Computed values

Hf4P5 (space group I4/m, no. 87)
functional: PET-MAD-S 1.6 (machine-learned potential)
formation energy: -1.26 eV per atom

In2Al3P3As2 (space group Imm2, no. 44)
functional: EV93
mean electron effective mass: 0.24 electron masses

ErTl (space group Pm-3m, no. 221), Pb dopant on a Tl site, 1 out of 16
functional: PBEsol
remark: doubtful: the cells may be in different spin or electronic states, so their differences needn't come from the stated change
density of states within about 0.4 eV of the Fermi level: 3.053 states/eV per atom
spin polarisation near the Fermi level: 11.69 %
net spin moment of the cell: 0.399 μB

magnesium selenate (space group I-4, no. 82), As dopant on an O site, 1 out of 16
functional: HISS
computed widest gap near the Fermi level: 2.600 eV
computed gap between filled and empty levels: 2.600 eV
net spin moment of the cell: 1 μB
largest spin moment on one atom: 0.467 μB